We ran DLPNO-CCSD(T)/CBS//B3LYP-D4 plus ωB97M-V/SMD solvation on the Ge-H cleavage reaction between F⁻(aq) and the GeH(SiH₃)₂-H cluster model of SiGe (direct mechanism with no adduct intermediate, 3 additional explicit waters, etchant concentration 1 mol/L) (remark: this method missed its lab check) and found that its relative Gibbs energy of the pre-reactive complex (25 °C, separated reactants as zero) is 38.9 kJ mol⁻¹, its transition-state Gibbs energy with respect to the separated reactants at 25 °C (Ge-O bond forming, Ge-H bond breaking, hydrogen transfer) is 201.1 kJ mol⁻¹ and its Gibbs free energy change from the separated reactants to the product complex at 25 °C is 68.9 kJ mol⁻¹.

When the aqueous-phase reaction of the F⁻ ion with the hydrogen-terminated Si10 cage that cleaves the SiF₂-Si bond at an edge site representing the (100) surface (associative pathway, 3 additional explicit waters, etchant concentration 1 mol/L) is calculated with r²SCAN-D4/SMD//B3LYP-D4 (remark: this method missed its lab check), the relative Gibbs energy of the pre-reactive complex (25 °C, separated reactants as zero) is 31.8 kJ mol⁻¹, the Gibbs free energy of the first intermediate (adduct) relative to the separated reactants at 25 °C is -5.7 kJ mol⁻¹, the Gibbs energy of the second transition state relative to the separated reactants (Si-O forms and Si-Si breaks, 25 °C) is 38.9 kJ/mol, the Gibbs energy of the 2nd intermediate with respect to the infinitely separated reactants at 25 °C (bond ruptured, new group attached to the centre) is 17.9 kJ mol⁻¹, the free energy of the H-transfer transition state TS3 relative to the isolated reactants at 25 °C is 13.4 kJ mol⁻¹ and the Gibbs free energy change from the separated reactants to the product complex at 25 °C is -99.4 kJ mol⁻¹.

We ran ωB97M-V/C-PCM//B3LYP-D4 on H₂SO₄-induced splitting of Ge(OH)₃-OGe(OH)₃ (GeO₂ model cluster) at its Ge–O bond under aqueous conditions (associative reaction path, 1 M etchant as a preformed complex, 3 added explicit waters) (remark: this method missed its lab check) and found that its relative Gibbs energy of the pre-reactive complex (25 °C, separated reactants as zero) is 11.8 kJ mol⁻¹, its Gibbs energy of activation for TS1 measured from the separated reactants (Ge-O formation and H transfer, 25 °C) is 23.6 kJ mol⁻¹, its Gibbs free energy of the first intermediate (adduct) relative to the separated reactants at 25 °C is 5.6 kJ mol⁻¹, its ΔG(separated reactants → adduct Int2) at 25 °C is 17.3 kJ mol⁻¹, its relative Gibbs energy of intermediate 3 (adduct, 25 °C, separated reactants = 0) is 34.3 kJ mol⁻¹ and its Gibbs free energy change from the separated reactants to the product complex at 25 °C is 22.4 kJ mol⁻¹.

When the aqueous cleavage of the Si-N bond of Si(NH2)3-N(SiH3)2 (a cluster model of silicon nitride) by HF with H3O⁺ (3 further explicit waters, etchant at 1 mol/L, its parts already together, associative path) is calculated with r²SCAN-D4/SMD//B3LYP-D4 (remark: this method missed its lab check), the relative Gibbs energy of the pre-reactive complex (25 °C, separated reactants as zero) is -26.6 kJ mol⁻¹, the ΔG‡(TS1) vs. separated reactants (Si–O formation, 25 °C) is -19.3 kJ mol⁻¹, the Gibbs free energy of the first intermediate (adduct) relative to the separated reactants at 25 °C is -41.7 kJ mol⁻¹, the ΔG(separated reactants → adduct Int2) at 25 °C is -91.4 kJ mol⁻¹, the relative Gibbs energy of intermediate 3 (adduct, 25 °C, separated reactants = 0) is -89.2 kJ mol⁻¹ and the TS4 Gibbs free energy w.r.t. reactants at infinite separation (Si–F bond making, 25 °C) is -58.5 kJ mol⁻¹.

We ran PBE0-D3(BJ)/SMD//B3LYP-D4 on Si–O bond cleavage in Si(OH)F₂-OSiH₃ (a cluster model of SiO₂) by H₂F₃⁻ in aqueous solution (associative pathway, 3 additional explicit waters, etchant concentration 1 mol/L) (remark: this method missed its lab check) and found that its relative Gibbs energy of the pre-reactive complex (25 °C, separated reactants as zero) is 19.6 kJ mol⁻¹, its Gibbs free energy of the first transition state (Si-F bond formation and 2 H transfers) relative to the separated reactants at 25 °C is 29.5 kJ mol⁻¹, its Gibbs free energy of the first intermediate (adduct) relative to the separated reactants at 25 °C is 3.2 kJ mol⁻¹, its Gibbs free energy of the second transition state (H transfer) relative to the separated reactants at 25 °C is 7.5 kJ mol⁻¹, its ΔG(separated reactants → adduct Int2) at 25 °C is 8.5 kJ mol⁻¹ and its third transition-state free energy at 25 °C for silicon–fluorine bond formation with hydrogen transfer, referenced to infinitely separated reactants is 26.1 kJ mol⁻¹.

When Ge-Si bond oxidation in SiGe (modeled as a GeH₂(OH)-SiH₃ cluster) by peracetic acid (PAA) in aqueous solution (1 M etchant, +3 explicit H2O, multi-step oxidation) is calculated with LC-ωPBE-D3(BJ)/SMD//B3LYP-D4 (remark: this method missed its lab check), the relative Gibbs energy of the pre-reactive complex (25 °C, separated reactants as zero) is 22.2 kJ mol⁻¹, the ΔG‡(TS1) vs. separated reactants (Si–O formation, 25 °C) is 78.9 kJ mol⁻¹, the Gibbs energy of the uncleaved intermediate referenced to infinitely separated reactants at 25 °C is 68.0 kJ mol⁻¹, the Gibbs energy of the second transition state relative to the separated reactants (Ge-O forms, Ge-Si breaks, O-O breaks and 2 H transfers, 25 °C) is 101.7 kJ/mol and the Gibbs free energy change from the separated reactants to the product complex at 25 °C is -431.2 kJ mol⁻¹.

When Si–O scission by aqueous F⁻ in borosilicate glass modeled as the Si(OH)₃–OB(OH)₂ cluster (associative pathway, 3 additional explicit waters, etchant concentration 1 mol/L) is calculated with LC-ωPBE-D3(BJ)/SMD//B3LYP-D4 (remark: this method missed its lab check), the relative Gibbs energy of the pre-reactive complex (25 °C, separated reactants as zero) is 13.3 kJ mol⁻¹, the ΔG‡(TS1) vs. separated reactants (Si–F formation, 25 °C) is 43.2 kJ mol⁻¹, the ΔG of the adduct intermediate with respect to the separate reactants at 25 °C is 18.4 kJ mol⁻¹, the ΔG_TS2 relative to the free reactants (Si-O breaking, T = 25 °C) is 56.5 kJ mol⁻¹ and the Gibbs free energy change from the separated reactants to the product complex at 25 °C is 24.4 kJ mol⁻¹.

We ran ωB97M-V/C-PCM//B3LYP-D4 on Ge-Sn bond oxidation in GeSn (modeled as a GeH₃-SnH₃ cluster) by peracetic acid (PAA) in aqueous solution (3 additional explicit water molecules, 1 M etchant, single-step oxidation) (remark: this method missed its lab check) and found that its relative Gibbs energy of the pre-reactive complex (25 °C, separated reactants as zero) is 37.4 kJ mol⁻¹ and its Gibbs free energy change from the separated reactants to the product complex at 25 °C is -336.3 kJ mol⁻¹.

We ran r²SCAN-D4/SMD//B3LYP-D4 on the oxidation of the Si–Ge bond in Si(OSiH₃)₂(GeH₃)-GeH₃ (a cluster model of SiGe beneath its native oxide) by HO₂⁻ in aqueous solution (1 M etchant, +3 explicit H2O, multi-step oxidation) (remark: this method missed its lab check) and found that its relative Gibbs energy of the pre-reactive complex (25 °C, separated reactants as zero) is 22.7 kJ mol⁻¹, its ΔG of the adduct intermediate with respect to the separate reactants at 25 °C is -8.7 kJ mol⁻¹, its ΔG(TS2) vs. separated reactants (Ge–O forming, Si–Ge and O–O breaking, 25 °C) is -20.2 kJ mol⁻¹ and its Gibbs free energy change from the separated reactants to the product complex at 25 °C is -468.1 kJ mol⁻¹.

We ran PBE0-D3(BJ)/SMD//B3LYP-D4 on HF/H₃PO₄-induced Si–O scission in Si(OSiH₃)(OH)₂-OSiH₃ (a cluster mimicking SiO₂) in aqueous medium (associative reaction path, 1 M etchant as a preformed complex, 3 added explicit waters) (remark: this method missed its lab check) and found that its relative Gibbs energy of the pre-reactive complex (25 °C, separated reactants as zero) is 19.6 kJ mol⁻¹, its Gibbs energy of activation for TS1 measured from the separated reactants (Si-F formation and H transfer, 25 °C) is 64.3 kJ mol⁻¹, its Gibbs free energy of the first intermediate (adduct) relative to the separated reactants at 25 °C is 48.8 kJ mol⁻¹, its ΔG(separated reactants → adduct Int2) at 25 °C is 46.0 kJ mol⁻¹, its ΔG(TS3, Si–O cleavage) vs. separated reactants at 25 °C is 52.2 kJ mol⁻¹ and its Gibbs free energy change from the separated reactants to the product complex at 25 °C is 20.2 kJ mol⁻¹.

We ran LC-ωPBE-D3(BJ)/SMD//B3LYP-D4 on the aqueous cleavage of the Si-O bond of Si(OSiH3)(OH)2-OSiH3 (a cluster model of SiO2) by HF with H3O⁺ (3 further explicit waters, etchant at 1 mol/L, its parts already together, associative path) (remark: this method missed its lab check) and found that its relative Gibbs energy of the pre-reactive complex (25 °C, separated reactants as zero) is 33.6 kJ mol⁻¹, its Gibbs free energy of the first transition state (Si-F bond formation and 3 H transfers) relative to the separated reactants at 25 °C is 72.7 kJ mol⁻¹, its Gibbs free energy of the first intermediate (adduct) relative to the separated reactants at 25 °C is 26.5 kJ mol⁻¹, its Gibbs free energy of the second transition state (H transfer) relative to the separated reactants at 25 °C is 55.7 kJ mol⁻¹, its ΔG(separated reactants → adduct Int2) at 25 °C is 49.2 kJ mol⁻¹ and its free energy of the H-transfer transition state TS3 relative to the isolated reactants at 25 °C is 49.8 kJ mol⁻¹.

When the solution-phase oxidation by HO₂⁻ of the Ge–Si linkage in GeH₂(SiH₃)–SiH₃ (a cluster mimicking SiGe, with water as solvent) (1 further explicit water, etchant at 1 mol/L, multistep oxidation) is calculated with LC-ωPBE-D3(BJ)/SMD//B3LYP-D4 (remark: this method missed its lab check; with so few waters the separated reactants lie too high, so the etchant seems too reactive), the relative Gibbs energy of the pre-reactive complex (25 °C, separated reactants as zero) is 27.8 kJ mol⁻¹, the ΔG‡(TS1) vs. separated reactants (Si–O formation, 25 °C) is 32.8 kJ mol⁻¹, the Gibbs energy of the uncleaved intermediate referenced to infinitely separated reactants at 25 °C is 12.3 kJ mol⁻¹, the Gibbs energy of the second transition state relative to the separated reactants (Ge-O forms, Ge-Si breaks and O-O breaks, 25 °C) is 59.1 kJ/mol and the Gibbs free energy change from the separated reactants to the product complex at 25 °C is -410.2 kJ mol⁻¹.

When aqueous-phase rupture of the Si–O linkage in Si(OH)F₂-OSi(OH)₃, a cluster mimicking SiO₂, by HF₂⁻ in the presence of NH₄⁺ (associative reaction path, 1 M etchant as a preformed complex, 3 added explicit waters) is calculated with ωB97M-V/C-PCM//B3LYP-D4 (remark: this method missed its lab check), the relative Gibbs energy of the pre-reactive complex (25 °C, separated reactants as zero) is 6.0 kJ mol⁻¹, the ΔG‡(TS1) vs. separated reactants (Si–F formation, 25 °C) is 20.1 kJ mol⁻¹, the Gibbs free energy of the first intermediate (adduct) relative to the separated reactants at 25 °C is -4.5 kJ mol⁻¹, the G(TS2) − G(separated reactants) for the Si–F bond-forming and H-transfer step at 25 °C is 29.4 kJ mol⁻¹, the ΔG(separated reactants → adduct Int2) at 25 °C is 19.0 kJ mol⁻¹ and the relative Gibbs energy of intermediate 3 (adduct, 25 °C, separated reactants = 0) is -0.1 kJ mol⁻¹.

We ran ωB97M-V/SMD//B3LYP-D4 on hydrolysis of the Si–N bond in the silicon nitride cluster model Si(NH₂)₂(OH)-N(SiH₃)₂ by water in aqueous solution (model with 3 extra explicit waters, reacting associatively in pure water) (remark: this method missed its lab check) and found that its relative Gibbs energy of the pre-reactive complex (25 °C, separated reactants as zero) is 14.1 kJ mol⁻¹, its Gibbs free energy of the first transition state (Si-O bond formation and 2 H transfers) relative to the separated reactants at 25 °C is 60.3 kJ mol⁻¹, its ΔG of the adduct intermediate with respect to the separate reactants at 25 °C is 6.5 kJ mol⁻¹, its free energy of the second transition state (Si–N bond breaking and 2 hydrogen transfers) with respect to the isolated reactants at 25 °C is 58.8 kJ mol⁻¹ and its Gibbs free energy change from the separated reactants to the product complex at 25 °C is -38.7 kJ mol⁻¹.

When the aqueous cleavage of the Si-F bond of Si(OH)3-F by water (helped by NH4⁺) (associative pathway, 3 additional explicit waters, etchant concentration 1 mol/L) is calculated with PBE0-D3(BJ)/SMD//B3LYP-D4 (remark: this method missed its lab check), the relative Gibbs energy of the pre-reactive complex (25 °C, separated reactants as zero) is 8.7 kJ mol⁻¹, the ΔG‡(TS1) vs. separated reactants (Si–O formation, 25 °C) is 44.8 kJ mol⁻¹, the Gibbs free energy of the first intermediate (adduct) relative to the separated reactants at 25 °C is 39.1 kJ mol⁻¹, the ΔG(separated reactants → adduct Int2) at 25 °C is 44.3 kJ mol⁻¹, the ΔG(separated reactants → TS3, 25 °C) for Si–F cleavage coupled with 2 H transfers is 72.1 kJ mol⁻¹ and the Gibbs free energy change from the separated reactants to the product complex at 25 °C is 27.8 kJ mol⁻¹.

We ran r²SCAN-D4/SMD//B3LYP-D4 on the Si–O bond-breaking step in the wet etching of SiO₂ (modeled by the Si(OH)F₂-OSiH₃ cluster) by aqueous HF with acetic acid (associative reaction path, 1 M etchant as a preformed complex, 3 added explicit waters) (remark: this method missed its lab check) and found that its relative Gibbs energy of the pre-reactive complex (25 °C, separated reactants as zero) is 12.4 kJ mol⁻¹, its ΔG‡(TS1) vs. separated reactants (Si–F formation, 25 °C) is 27.0 kJ mol⁻¹, its Gibbs free energy of the first intermediate (adduct) relative to the separated reactants at 25 °C is -1.1 kJ mol⁻¹, its Gibbs free energy of the second transition state (H transfer) relative to the separated reactants at 25 °C is 18.7 kJ mol⁻¹, its ΔG(separated reactants → adduct Int2) at 25 °C is 20.9 kJ mol⁻¹ and its Gibbs free energy change from the separated reactants to the product complex at 25 °C is 19.1 kJ mol⁻¹.

We ran ωB97M-V/SMD//B3LYP-D4 on the aqueous Ge–Sn oxidation reaction between H₂O₂ and the Ge(OH)₃–SnH₃ molecular cluster model of GeSn (1 M etchant, +3 explicit H2O, multi-step oxidation) (remark: this method missed its lab check) and found that its relative Gibbs energy of the pre-reactive complex (25 °C, separated reactants as zero) is 22.2 kJ mol⁻¹, its Gibbs free energy of the first transition state (Ge-O bond formation and 3 H transfers) relative to the separated reactants at 25 °C is 90.7 kJ mol⁻¹, its ΔG of the adduct intermediate with respect to the separate reactants at 25 °C is 44.4 kJ mol⁻¹ and its Gibbs free energy change from the separated reactants to the product complex at 25 °C is -339.7 kJ mol⁻¹.

We ran ωB97M-V/SMD//B3LYP-D4 on water-induced Si–O bond rupture in a low-κ organosilicate modeled as a Si(CH₃)₂(OH)-OSi(OH)₃ cluster in aqueous solution (model with 3 extra explicit waters, reacting associatively in pure water) (remark: this method missed its lab check) and found that its relative Gibbs energy of the pre-reactive complex (25 °C, separated reactants as zero) is 3.8 kJ mol⁻¹, its Gibbs free energy of the first intermediate (adduct) relative to the separated reactants at 25 °C is 120.8 kJ mol⁻¹, its ΔG(separated reactants → adduct Int2) at 25 °C is 109.6 kJ mol⁻¹, its ΔG(separated reactants → TS3, 25 °C) for Si–O cleavage coupled with 3 H transfers is 129.5 kJ mol⁻¹ and its Gibbs free energy change from the separated reactants to the product complex at 25 °C is 18.4 kJ mol⁻¹.

We ran ωB97M-V/C-PCM//B3LYP-D4 on aqueous-phase rupture of the Ge–O linkage in Ge(OH)₃-OGe(OH)₃, a cluster mimicking GeO₂, by HF₂⁻ in the presence of NH₄⁺ (associative reaction path, 1 M etchant as a preformed complex, 3 added explicit waters) (remark: this method missed its lab check) and found that its relative Gibbs energy of the pre-reactive complex (25 °C, separated reactants as zero) is 21.0 kJ mol⁻¹, its ΔG‡(TS1) vs. separated reactants (Ge–F formation, 25 °C) is 14.8 kJ mol⁻¹, its Gibbs free energy of the first intermediate (adduct) relative to the separated reactants at 25 °C is -4.1 kJ mol⁻¹, its ΔG(separated reactants → adduct Int2) at 25 °C is 0.6 kJ mol⁻¹, its ΔG(TS3, Ge–O cleavage) vs. separated reactants at 25 °C is 13.1 kJ mol⁻¹ and its Gibbs free energy change from the separated reactants to the product complex at 25 °C is 16.9 kJ mol⁻¹.

When Ge-Ge bond oxidation by HO₂⁻ in water (Ge cluster model Ge(GeH₃)₂(OH)-GeH₃) (3 additional explicit water molecules, 1 M etchant, single-step oxidation) is calculated with LC-ωPBE-D3(BJ)/SMD//B3LYP-D4 (remark: this method missed its lab check), the relative Gibbs energy of the pre-reactive complex (25 °C, separated reactants as zero) is 5.0 kJ mol⁻¹, the Gibbs energy of the transition state relative to the separated reactants (2 Ge-O bonds form, Ge-Ge breaks, O-O breaks and H transfer, 25 °C) is 106.0 kJ/mol and the Gibbs free energy change from the separated reactants to the product complex at 25 °C is -346.5 kJ mol⁻¹.

We ran ωB97M-V/SMD//B3LYP-D4 on the aqueous cleavage of the Si-O bond of Si(CH3)(OH)2-OSiH3 (a cluster model of a low-k organosilicate) by HF2⁻ (3 further explicit waters, etchant at 1 mol/L, associative path) (remark: this method missed its lab check) and found that its relative Gibbs energy of the pre-reactive complex (25 °C, separated reactants as zero) is 12.5 kJ mol⁻¹, its Gibbs energy of activation for TS1 measured from the separated reactants (Si-F formation and H transfer, 25 °C) is 57.8 kJ mol⁻¹, its ΔG of the adduct intermediate with respect to the separate reactants at 25 °C is 44.2 kJ mol⁻¹, its Gibbs free energy ΔG at 25 °C of the second transition state, in which the Si–O bond breaks and H is transferred, referenced to infinitely separated reactants is 50.4 kJ mol⁻¹ and its Gibbs free energy change from the separated reactants to the product complex at 25 °C is 8.9 kJ mol⁻¹.

When Si-Si bond oxidation by HOCl in water (silicon cluster model SiH₂(SiH₃)-SiH₃) (3 additional explicit water molecules, 1 M etchant, single-step oxidation) is calculated with DLPNO-CCSD(T)/CBS//B3LYP-D4 plus ωB97M-V/SMD solvation (remark: this method missed its lab check), the relative Gibbs energy of the pre-reactive complex (25 °C, separated reactants as zero) is 32.1 kJ mol⁻¹, the Gibbs energy of the transition state relative to the separated reactants (2 Si-O bonds form, Si-Si breaks, O-Cl breaks and 2 H transfers, 25 °C) is 118.2 kJ/mol and the Gibbs free energy change from the separated reactants to the product complex at 25 °C is -390.2 kJ mol⁻¹.

We ran ωB97M-V/SMD//B3LYP-D4 on the aqueous cleavage of the Si-N bond of Si(NH2)3-N(SiH3)2 (a cluster model of silicon nitride) by HO2⁻ (keeping its O-O bond) (associative pathway, 3 additional explicit waters, etchant concentration 1 mol/L) (remark: this method missed its lab check) and found that its relative Gibbs energy of the pre-reactive complex (25 °C, separated reactants as zero) is 20.1 kJ mol⁻¹, its ΔG‡(TS1) vs. separated reactants (Si–O formation, 25 °C) is 41.1 kJ mol⁻¹, its ΔG of the adduct intermediate with respect to the separate reactants at 25 °C is 34.3 kJ mol⁻¹, its Gibbs free energy ΔG at 25 °C of the second transition state, in which the Si–N bond breaks and H is transferred, referenced to infinitely separated reactants is 72.8 kJ mol⁻¹ and its Gibbs free energy change from the separated reactants to the product complex at 25 °C is -21.4 kJ mol⁻¹.

We ran r²SCAN-D4/SMD//B3LYP-D4 on the aqueous cleavage of the B-N bond of B(OH)2-NHSiH3 (a cluster model of SiBN) by H3PO4 (3 further explicit waters, etchant at 1 mol/L, associative path) (remark: this method missed its lab check) and found that its relative Gibbs energy of the pre-reactive complex (25 °C, separated reactants as zero) is 15.5 kJ mol⁻¹, its ΔG‡(TS1) vs. separated reactants (B–O formation, 25 °C) is 47.0 kJ mol⁻¹, its ΔG of the adduct intermediate with respect to the separate reactants at 25 °C is 3.8 kJ mol⁻¹, its ΔG_TS2 relative to the free reactants (B-N breaking, T = 25 °C) is 23.8 kJ mol⁻¹ and its Gibbs free energy change from the separated reactants to the product complex at 25 °C is -11.0 kJ mol⁻¹.

When the aqueous oxidation of the Ge-Ge bond of Ge(SiH3)2(OH)-GeH3 (a cluster model of SiGe) by HO2⁻ (3 further explicit waters, etchant at 1 mol/L, one-step oxidation) is calculated with LC-ωPBE-D3(BJ)/SMD//B3LYP-D4 (remark: this method missed its lab check), the relative Gibbs energy of the pre-reactive complex (25 °C, separated reactants as zero) is 9.6 kJ mol⁻¹, the Gibbs energy of the transition state relative to the separated reactants (2 Ge-O bonds form, Ge-Ge breaks, O-O breaks and H transfer, 25 °C) is 105.7 kJ/mol and the Gibbs free energy change from the separated reactants to the product complex at 25 °C is -343.5 kJ mol⁻¹.

When HF-mediated Si–O bond cleavage of Si(OH)₃-OH in water (associative pathway, 3 additional explicit waters, etchant concentration 1 mol/L) is calculated with ωB97M-V/C-PCM//B3LYP-D4 (remark: this method missed its lab check), the relative Gibbs energy of the pre-reactive complex (25 °C, separated reactants as zero) is 18.2 kJ mol⁻¹, the ΔG‡(TS1) vs. separated reactants (Si–F formation, 25 °C) is 70.6 kJ mol⁻¹, the Gibbs free energy of the first intermediate (adduct) relative to the separated reactants at 25 °C is 37.4 kJ mol⁻¹, the ΔG(separated reactants → adduct Int2) at 25 °C is 19.0 kJ mol⁻¹, the ΔG(TS3, Si–O cleavage) vs. separated reactants at 25 °C is 25.2 kJ mol⁻¹ and the Gibbs free energy change from the separated reactants to the product complex at 25 °C is -6.3 kJ mol⁻¹.

When the aqueous cleavage of the Si-O bond of Si(CH3)3-OSi(OH)3 (a cluster model of a silylated oxide or low-k film) by water (adduct-free direct route in pure H₂O, 3 explicit waters in addition to the reactants) is calculated with PBE0-D3(BJ)/SMD//B3LYP-D4 (remark: this method missed its lab check), the relative Gibbs energy of the pre-reactive complex (25 °C, separated reactants as zero) is 3.2 kJ mol⁻¹, the G(TS) − G(separated reactants) at 25 °C for forming Si-O, breaking Si-O and transferring 3 H is 150.3 kJ mol⁻¹ and the Gibbs free energy change from the separated reactants to the product complex at 25 °C is 20.1 kJ mol⁻¹.

We ran r²SCAN-D4/SMD//B3LYP-D4 on F⁻-induced Mo–O bond scission in the MoO₃ model cluster MoO₂(OH)-OMoO₂OH in water (pathway with the entering group first bound to the metal, at 1 M etchant with 3 more explicit waters) (remark: this method missed its lab check; includes the metal's uptake of water; the metal may hold too few waters; forms with a further bridge, which can be much lower, were left out) and found that its relative Gibbs energy of the pre-reactive complex (25 °C, separated reactants as zero) is -47.9 kJ mol⁻¹, its Gibbs energy of activation for TS1 measured from the separated reactants (Mo-F formation and H transfer, 25 °C) is -31.4 kJ mol⁻¹, its ΔG(separated reactants → intermediate) at 25 °C, with the bond still intact and a new ligand other than water on the metal is -44.6 kJ mol⁻¹ and its Gibbs free energy change from the separated reactants to the product complex at 25 °C is -36.9 kJ mol⁻¹.

When the aqueous cleavage of the Si-Si bond of Si(SiH3)(PH2)(OH)-SiH3 (a cluster model of silicon with phosphorus) by F⁻ (associative pathway, 3 additional explicit waters, etchant concentration 1 mol/L) is calculated with r²SCAN-D4/SMD//B3LYP-D4 (remark: this method missed its lab check), the relative Gibbs energy of the pre-reactive complex (25 °C, separated reactants as zero) is 18.0 kJ mol⁻¹, the ΔG‡(TS1) vs. separated reactants (Si–F formation, 25 °C) is 37.1 kJ mol⁻¹, the Gibbs free energy of the first intermediate (adduct) relative to the separated reactants at 25 °C is 28.5 kJ mol⁻¹, the ΔG(separated reactants → TS2) for Si–Si bond cleavage at 25 °C is 69.9 kJ mol⁻¹, the Gibbs energy of the 2nd intermediate with respect to the infinitely separated reactants at 25 °C (bond ruptured, new group attached to the centre) is 45.7 kJ mol⁻¹ and the free energy of the H-transfer transition state TS3 relative to the isolated reactants at 25 °C is 43.3 kJ mol⁻¹.

When the H₂SO₄-aided reaction of Si(NH₂)₃-NHSiH₃ (SiN cluster model) with liquid water to break the Si-N bond (associative reaction path, 1 M etchant as a preformed complex, 3 added explicit waters) is calculated with PBE0-D3(BJ)/SMD//B3LYP-D4 (remark: this method missed its lab check), the relative Gibbs energy of the pre-reactive complex (25 °C, separated reactants as zero) is -44.8 kJ mol⁻¹, the ΔG‡(TS1) vs. separated reactants (Si–O formation, 25 °C) is -30.9 kJ mol⁻¹, the Gibbs free energy of the first intermediate (adduct) relative to the separated reactants at 25 °C is -62.0 kJ mol⁻¹, the ΔG(separated reactants → adduct Int2) at 25 °C is -93.6 kJ mol⁻¹, the free energy of the H-transfer transition state TS3 relative to the isolated reactants at 25 °C is -89.5 kJ mol⁻¹ and the relative Gibbs energy of intermediate 3 (adduct, 25 °C, separated reactants = 0) is -108.2 kJ mol⁻¹.

We ran LC-ωPBE-D3(BJ)/SMD//B3LYP-D4 on the cleavage of the Ge–H bond in the Ge(GeH₃)₂(SiH₃)–H cluster model of SiGe by HF₂⁻ in aqueous solution (direct mechanism with no adduct intermediate, 3 additional explicit waters, etchant concentration 1 mol/L) (remark: this method missed its lab check) and found that its relative Gibbs energy of the pre-reactive complex (25 °C, separated reactants as zero) is 25.9 kJ mol⁻¹, its transition-state Gibbs energy with respect to the separated reactants at 25 °C (Ge-F bond forming, Ge-H bond breaking, hydrogen transfer) is 142.8 kJ mol⁻¹ and its Gibbs free energy change from the separated reactants to the product complex at 25 °C is 38.1 kJ mol⁻¹.

We ran DLPNO-CCSD(T)/CBS//B3LYP-D4 plus ωB97M-V/SMD solvation on HF-induced Si–Si bond scission in the silicon model cluster Si(OH)₃–SiH₂OH in the aqueous phase (associative pathway, 3 additional explicit waters, etchant concentration 1 mol/L) (remark: this method missed its lab check) and found that its relative Gibbs energy of the pre-reactive complex (25 °C, separated reactants as zero) is 20.7 kJ mol⁻¹, its Gibbs energy of activation for TS1 measured from the separated reactants (Si-F formation and H transfer, 25 °C) is 61.2 kJ mol⁻¹, its Gibbs free energy of the first intermediate (adduct) relative to the separated reactants at 25 °C is 41.1 kJ mol⁻¹, its ΔG(separated reactants → TS2) for Si–Si bond cleavage at 25 °C is 91.6 kJ mol⁻¹, its Gibbs energy of the 2nd intermediate with respect to the infinitely separated reactants at 25 °C (bond ruptured, new group attached to the centre) is 51.1 kJ mol⁻¹ and its Gibbs free energy change at 25 °C from the separated reactants to the third transition state (2 H transfers) is 66.5 kJ mol⁻¹.